DFT results

formula	space group	system	functional	E_f [eV atom⁻¹]
orthorhombic dichromium boride	-	-	DFT-r2SCAN	-0.22
monoclinic Ba5Ru2O11	C2/c, #15	-	r2SCAN+rVV10	-2.34
orthorhombic Al2CeN3	Cmc21, #36	-	r2SCANh	-1.62
BaAuC4	Pmma	no spin	r2SCAN+rVV10	-0.29
rhombohedral U3B2O6Cl12	R-3, #148	-	r2SCAN+rVV10	-2.14
hexagonal PtBaSb	P63/mmc, #194	-	DFT-r2SCAN	-1.09
orthorhombic Ca3AsN	-	-	DFT-r2SCAN	-1.30
tetragonal In7Cd2Ag4Li6AsSe4S16	I-4, #82	-	r2SCAN+rVV10	-0.78